Calculated properties

As2SO6 (P2_12_12), mobile holes (h⁺)
functional: HSE06 with spin–orbit coupling
Seebeck coefficient at 600 K (doping 1e+18 per cm³): 657 μV/K
Seebeck coefficient at 600 K (doping 1e+19 per cm³): 459 μV/K
Seebeck coefficient at 600 K (doping 1e+20 per cm³): 266 μV/K
Seebeck coefficient at 600 K (doping 1e+21 per cm³): 107 μV/K

CsTh2(PO4)3 (C2/c), mobile holes (h⁺)
functional: HSE06 with spin–orbit coupling
Seebeck coefficient at 600 K (doping 1e+18 per cm³): 739 μV/K
Seebeck coefficient at 600 K (doping 1e+19 per cm³): 541 μV/K
Seebeck coefficient at 600 K (doping 1e+20 per cm³): 343 μV/K
Seebeck coefficient at 600 K (doping 1e+21 per cm³): 151 μV/K

CdSnAsP (Cc), mobile holes (h⁺)
functional: r2SCAN with spin–orbit coupling
remark: The undoped crystal's own electrons and holes change the coefficient by 10 μV/K or more up to 10¹⁸ per cm³ at 600 K and up to 10¹⁹ at 900 K, and the second set's often at heavier doping and lower temperature too. Those values, of which some even have their sign reversed, hang on the gap, and on giving electrons and holes the same relaxation time. r2SCAN usually makes a gap too narrow. HSE06 gives these bands a gap of 0.74 eV
Seebeck coefficient at 600 K (doping 1e+18 per cm³): 441 μV/K
Seebeck coefficient at 600 K (doping 1e+19 per cm³): 368 μV/K
Seebeck coefficient at 600 K (doping 1e+20 per cm³): 203 μV/K
Seebeck coefficient at 600 K (doping 1e+21 per cm³): 85 μV/K

Ca2YBiO6 (R3), conduction-band electrons
functional: r2SCAN with spin–orbit coupling
Seebeck coefficient at 600 K (doping 1e+18 per cm³): -628 μV/K
Seebeck coefficient at 600 K (doping 1e+19 per cm³): -433 μV/K
Seebeck coefficient at 600 K (doping 1e+20 per cm³): -256 μV/K
Seebeck coefficient at 600 K (doping 1e+21 per cm³): -121 μV/K

rock-salt SrS, conduction-band electrons
functional: r2SCAN with spin–orbit coupling
Seebeck coefficient at 600 K (doping 1e+18 per cm³): -587 μV/K
Seebeck coefficient at 600 K (doping 1e+19 per cm³): -389 μV/K
Seebeck coefficient at 600 K (doping 1e+20 per cm³): -200 μV/K
Seebeck coefficient at 600 K (doping 1e+21 per cm³): -62 μV/K

Na2S·5H2O (Cmcm), holes
functional: r2SCAN with spin–orbit coupling
remark: The holes are so heavy that they may hop rather than move in bands, which the calculation assumes
Seebeck coefficient at 600 K (doping 1e+18 per cm³): 824 μV/K
Seebeck coefficient at 600 K (doping 1e+19 per cm³): 626 μV/K
Seebeck coefficient at 600 K (doping 1e+20 per cm³): 427 μV/K
Seebeck coefficient at 600 K (doping 1e+21 per cm³): 228 μV/K

Lu3AlO6 (R-3), conduction-band electrons
functional: r2SCAN with spin–orbit coupling
Seebeck coefficient at 600 K (doping 1e+18 per cm³): -467 μV/K
Seebeck coefficient at 600 K (doping 1e+19 per cm³): -272 μV/K
Seebeck coefficient at 600 K (doping 1e+20 per cm³): -102 μV/K
Seebeck coefficient at 600 K (doping 1e+21 per cm³): -65 μV/K

Ba2SrCaTe4 (P2/m), conduction-band electrons
functional: HSE06 with spin–orbit coupling
Seebeck coefficient at 600 K (doping 1e+18 per cm³): -573 μV/K
Seebeck coefficient at 600 K (doping 1e+19 per cm³): -376 μV/K
Seebeck coefficient at 600 K (doping 1e+20 per cm³): -189 μV/K
Seebeck coefficient at 600 K (doping 1e+21 per cm³): -59 μV/K

Ba2HfSnO6 (Fm-3m), conduction-band electrons
functional: HSE06 with spin–orbit coupling
Seebeck coefficient at 600 K (doping 1e+18 per cm³): -473 μV/K
Seebeck coefficient at 600 K (doping 1e+19 per cm³): -282 μV/K
Seebeck coefficient at 600 K (doping 1e+20 per cm³): -145 μV/K
Seebeck coefficient at 600 K (doping 1e+21 per cm³): -67 μV/K

Ca2Sn3O8 (C2/m), conduction-band electrons
functional: HSE06 with spin–orbit coupling
Seebeck coefficient at 600 K (doping 1e+18 per cm³): -457 μV/K
Seebeck coefficient at 600 K (doping 1e+19 per cm³): -263 μV/K
Seebeck coefficient at 600 K (doping 1e+20 per cm³): -99 μV/K

WGe2 (Pnma), mobile holes (h⁺)
functional: HSE06 with spin–orbit coupling
Seebeck coefficient at 600 K (doping 1e+18 per cm³): 8 μV/K
Seebeck coefficient at 600 K (doping 1e+19 per cm³): 8 μV/K
Seebeck coefficient at 600 K (doping 1e+20 per cm³): 13 μV/K
Seebeck coefficient at 600 K (doping 1e+21 per cm³): 36 μV/K

NaSmS2 (R-3m), conduction-band electrons
functional: r2SCAN with spin–orbit coupling
Seebeck coefficient at 600 K (doping 1e+18 per cm³): -623 μV/K
Seebeck coefficient at 600 K (doping 1e+19 per cm³): -425 μV/K
Seebeck coefficient at 600 K (doping 1e+20 per cm³): -233 μV/K
Seebeck coefficient at 600 K (doping 1e+21 per cm³): -83 μV/K

Zn3In2S6 (P3m1), mobile holes (h⁺)
functional: r2SCAN with spin–orbit coupling
remark: The undoped crystal's own electrons and holes change the coefficient by 10 μV/K or more up to 10¹⁹ per cm³ at 600 K and up to 10¹⁹ at 900 K, and the second set's often at heavier doping and lower temperature too. Those values, of which some even have their sign reversed, hang on the gap, and on giving electrons and holes the same relaxation time. r2SCAN usually makes a gap too narrow. HSE06 gives these bands a gap of 0.74 eV
Seebeck coefficient at 600 K (doping 1e+18 per cm³): -49 μV/K
Seebeck coefficient at 600 K (doping 1e+19 per cm³): 349 μV/K
Seebeck coefficient at 600 K (doping 1e+20 per cm³): 203 μV/K
Seebeck coefficient at 600 K (doping 1e+21 per cm³): 27 μV/K

MgGeF6 (Fm-3m), mobile holes (h⁺)
functional: r2SCAN with spin–orbit coupling
Seebeck coefficient at 600 K (doping 1e+18 per cm³): 868 μV/K
Seebeck coefficient at 600 K (doping 1e+19 per cm³): 669 μV/K
Seebeck coefficient at 600 K (doping 1e+20 per cm³): 471 μV/K
Seebeck coefficient at 600 K (doping 1e+21 per cm³): 272 μV/K

SrPtSi (P2_13), conduction-band electrons
functional: r2SCAN with spin–orbit coupling
remark: The undoped crystal's own electrons and holes change the coefficient by 10 μV/K or more up to 10²¹ per cm³ at 300 K, up to 10²¹ at 600 K and up to 10²¹ at 900 K, and the second set's often at heavier doping and lower temperature too. Those values, of which some even have their sign reversed, hang on the overlap, and on giving electrons and holes the same relaxation time. HSE06 gives these bands no gap
Seebeck coefficient at 600 K (doping 1e+18 per cm³): 14 μV/K
Seebeck coefficient at 600 K (doping 1e+19 per cm³): 14 μV/K
Seebeck coefficient at 600 K (doping 1e+20 per cm³): 14 μV/K
Seebeck coefficient at 600 K (doping 1e+21 per cm³): 12 μV/K

CdGeO3 ilmenite, mobile holes (h⁺)
functional: r2SCAN with spin–orbit coupling
Seebeck coefficient at 600 K (doping 1e+18 per cm³): 881 μV/K
Seebeck coefficient at 600 K (doping 1e+19 per cm³): 683 μV/K
Seebeck coefficient at 600 K (doping 1e+20 per cm³): 485 μV/K
Seebeck coefficient at 600 K (doping 1e+21 per cm³): 288 μV/K